{"compound": "KSr2Cu", "space_group": "P-3m1, no. 164", "method": "phonons alone in PBEsol, at 300 K", "electron mean free path λ (300 K) [nm]": 18.6}
{"compound": "YPt2In", "space_group": "P63/mmc, no. 194", "method": "phonons alone in PBEsol, at 300 K", "electron mean free path λ (300 K) [nm]": 7.1}